Simulation summary

At the rev-vdW-DF2 level, CO adsorbed on Si-terminated CoSi2(111) precovered with 3.6 CO per nm² (1.12 nm² surface supercell) shows a net Bader charge on the adsorbate of -0.29 e, a work function change on adsorption of 0.03 eV and a highest harmonic wavenumber of the adsorbate of 1954 cm-1.
At the r2SCAN ΔSCF on r2SCAN+rVV10 geometries level, a B atom (in BCl2; bonded to 2 Cl, and to 2 O of the surface) of reacted BCl3 (split into BCl2 (on Hf and O) and Cl (on Hf)) on HfO$_{2}$(001) (monoclinic, clean surface) (adsorbed at an areal density of 0.95/nm²) (remark: its lab check passed, but had no case like this; the surface is metastable, as it has a lower form; other products may be lower) shows a core-level B 1s binding energy (from the vacuum level of the adsorbate-free surface, calibrated to one measured line) of 198.41 eV.
According to RPBE ΔSCF on r2SCAN+rVV10 geometries, a surface Cu atom (bonded to 9 Cu, and to Br of the adsorbate; level with the adsorbate-free surface's top heavy atom; one of 4 alike) beside intact adsorbed ZrBr4 on bare Cu(111) (coverage 1.14 per nm²) (remark: its lab check passed, but had no case like this) has a core-level Cu 2p3/2 binding energy (from the Fermi level, calibrated to one measured line) of 932.62 eV and a core-level Cu 2p3/2 binding-energy shift (relative to the substrate's own line) of -0.19 eV.
At the LAK ΔSCF on r2SCAN geometries level, an O atom (neighbours Ga at 1.82 Å (which has 4 O), Zn at 1.89 Å (3 O), In at 2.23 Å (6 O); 2.67 Å from the defect) at an O vacancy (charge 0; the missing O was bonded to 1 Ga and 2 Zn; nearest metals Zn at 1.5 Å, Ga at 1.7 Å, Zn at 1.9 Å, Zn at 3.2 Å and Zn at 3.5 Å) in a-InGaZnO$_{4}$ model prepared by cooling at 3 K/ps (remark: not checked against measurements; a learned potential made the glass) shows a core-level O 1s binding-energy shift (relative to its element's mean in the defect-free film) of -0.21 eV.
At the DFT-PBEsol level, cleavage along a (0001) plane doped with Ga at Co sites in Co in P6$_{3}$/mmc (4.78 Ga atoms/nm² (1 per 4 primitive surface cells), charge-neutral supercell, cleaved between atomic layers 1.98 Å apart) (remark: not checked against measurements) shows a relaxed work of separation (both faces together) of 4.34 J/m².
According to PBE0-D3(BJ)//ωB97X-D3(BJ), the gas-phase dissociative electron attachment e⁻ + SnH2(tBu) → SnH2⁻ + tBu (remark: not checked against measurements) has a thermochemical threshold energy at 0 K of 0.06 eV.
At the DFT-HSE06 level, a vacancy of Ti in rutile TiO2 in P42/mnm (charge -1, spin 1/2, about C1 symmetry, nucleus: O with 1 O at 1.30 Å and 1 Ti at 2.24 Å, part of the defect and with the most spin) (remark: this charge is never the stable one; the state is in doubt) shows an isotropic ¹⁷O hyperfine coupling a of -50.5 MHz, an axial ¹⁷O hyperfine coupling b (A∥ = a + 2b) of -96.1 MHz, a quadrupole coupling eQVzz/h of ¹⁷O of 15.8 MHz, a field-gradient asymmetry η of 0.78, a net spin on the atom (in its Voronoi cell) of 0.555 electrons and a net s spin on the atom (in its PAW sphere) of 0.010 electrons.
At the a mean-field microkinetic model on RPBE//rev-vdW-DF2 (worse than guessing on published processes) level, thermal ALD of Ir on Ir(111) from Ir(Me-amd)(CO)2, then HI, then H2 (doses: 10 Pa for 2 s then 100 Pa for 10 s then 100 Pa for 10 s, with 5 s purges, Me-amd: N,N'-dimethylacetamidinate) (remark: this model missed its lab check; the model has no sink for the precursor's carbon, so any that stays limits growth; unlimited, CVD-like growth from an endless supply of gas, with solid C favoured) shows a net Ir growth per cycle (200 °C) of 0.36 atoms/nm².
At the DFT-r2SCAN level, TiSi$_{2}$ in Cmcm (remark: not checked against measurements) shows a bulk ballistic conductance per area at 300 K (along [100]) of 0.362 ×10¹⁵ S/m².
According to LAK + Boltzmann transport with a constant mean free path, CsCl-type LuCd (r2SCAN-relaxed structure) (remark: not checked against measurements) has a transverse orbital magnetoresistance Δρ/ρ (averaged over three axes, with field times mean free path at 100 T nm) of 1.2 %, a transverse orbital magnetoresistance Δρ/ρ (averaged over three axes, with field times mean free path at 1000 T nm) of 24 %, a longitudinal orbital magnetoresistance Δρ/ρ (averaged over three axes, with field times mean free path at 100 T nm) of 0.19 % and a longitudinal orbital magnetoresistance Δρ/ρ (averaged over three axes, with field times mean free path at 1000 T nm) of 3.6 %.
According to PBEsol ΔSCF on r2SCAN+rVV10 geometries, a surface N atom (bonded to H and 3 Al; level with the adsorbate-free surface's top heavy atom; one of 2 alike) beside reacted H2O2 (split into O2 (on Al) and 2 × H (on N)) on bare (10-10) face of AlN (adsorbed at an areal density of 1.08/nm²) (remark: its lab check passed, but had no case like this; other products may be lower) has a core-level N 1s binding energy (from the vacuum level of the adsorbate-free surface, calibrated to one measured line) of 402.38 eV and a core-level N 1s binding-energy shift (relative to the substrate's own line) of 1.03 eV.
At the DD-RSH-CAM level, the $\mathrm{As_{N}}$ defect in sinoite (Si$_{2}$ON$_{2}$) shows a zero phonon line (electron capture at charge +1) of 6.20 eV, a relaxation energy (electron capture at charge +1) of 1.09 eV, a mean phonon energy (electron capture at charge +1) of 75 meV, a lower bound on the Huang Rhys factor (electron capture at charge +1) of 14.6, a classical barrier to nonradiative capture (electron capture at charge +1) of 5.99 eV and an emission peak if radiative (electron capture at charge +1) of 5.11 eV.